lithium calcium nickel fluoride (LiCaNiF6) (#163) by r2SCAN+U -> E_form -2.96 eV per atom
Cd4ZnS5 (R3m) by r²SCAN -> E_form -0.82 eV per atom
barium vanadium oxide (BaV4O8) (#12) by r2SCAN+U -> E_form -2.61 eV per atom
lead sulfide (PbS2) (#140) by r²SCAN -> E_form -0.40 eV per atom
Ca4Mn3O3(BO3)3(CO3) (#173) by r2SCAN+U -> E_form -2.72 eV per atom
CeTeCl (P4/nmm) by r2SCAN+rVV10 -> E_form -2.22 eV per atom
CsFe2Se3 (Cmcm) by r2SCAN+rVV10 -> E_form -0.82 eV per atom
strontium niobium oxide (SrNb4O11) (#182) by r²SCAN -> E_form -3.03 eV per atom
calcium platinum oxide (CaPt3O6) (#65) by r²SCAN -> E_form -1.24 eV per atom
titanium vanadium carbide (TiV5C3) (#12) by r²SCAN -> E_form -0.55 eV per atom
LaGaOS2 (Pbcm) by r²SCAN -> E_form -2.15 eV per atom
ordered Ba0.5Sr0.5Te (#166) by r2SCAN+rVV10 -> E_form -2.07 eV per atom
paralstonite BaCa(CO3)2 by r²SCAN -> E_form -2.44 eV per atom
Li2ZnGeS4 (#7) by r²SCAN -> E_form -1.04 eV per atom
MgNiF4 (I41md) by r2SCAN+U -> E_form -3.08 eV per atom
praseodymium tin sulfide (Pr2SnS5) (#55) by r²SCAN -> E_form -1.69 eV per atom
Co9S8 (Fm-3m) by r²SCAN -> E_form -0.43 eV per atom; vs experimental value: formation enthalpy = -820 kJ/mol, or -0.5 eV/atom
sodium aluminum phosphide (Na3AlP2) (#72) by r²SCAN -> E_form -0.66 eV per atom
strontium magnesium hydride (Sr2MgH6) (#164) by r²SCAN -> E_form -0.54 eV per atom
potassium platinum selenide (KPt2Se3) (#166) by r2SCAN+rVV10 -> E_form -0.71 eV per atom
sodium barium palladium hydride (NaBaPdH3) (#194) by r²SCAN -> E_form -0.51 eV per atom
SrNi2(AsO4)2 (#148) by r2SCAN+U -> E_form -1.81 eV per atom
lithium barium phosphide (LiBaP) (#194) by r2SCAN+rVV10 -> E_form -1.12 eV per atom
tantalum rhodium phosphide (TaRhP) (#62) by r²SCAN -> E_form -0.86 eV per atom